InN in F-43m, temperature: 300, grain: 20
functional: Boltzmann equation in PET-MAD, on a structure that the potential relaxed and DFT didn't
mean lattice thermal conductivity at 300 K by the Boltzmann equation in a learned potential: 112.54 W/(m K)
lattice thermal conductivity in its best direction at 300 K by the Boltzmann equation in a learned potential: 112.54 W/(m K)
lattice thermal conductivity in its worst direction at 300 K by the Boltzmann equation in a learned potential: 112.54 W/(m K)
ratio of the best direction's lattice thermal conductivity to the worst's at 300 K by the Boltzmann equation in a learned potential: 1.00
mean lattice thermal conductivity with one isotope of each element at 300 K by the Boltzmann equation in a learned potential: 113.63 W/(m K)
mean width of the phonons, as a share of their frequency, at 300 K by the Boltzmann equation in a learned potential: 0.20 %
measured: InN (wurtzite, P63mc): thermal conductivity = 1 W/(cm K) (300 K)